At the r²SCAN level, an O atom (bonded to 2 In and 1 Zn; 3.33 Å from the defect) at interstitial H (charge -1; as H on metal; nearest metals In at 1.7 Å, Ga at 2.4 Å, In at 2.6 Å, In at 3.1 Å and In at 3.2 Å) in amorphous-phase InGaZnO4 (remark: such values missed their lab check; a learned potential made the glass; usually not the lowest form at this charge) shows an oxygen-17 quadrupolar coupling C_Q of 4.98 MHz and a quadrupole asymmetry parameter η of 0.40.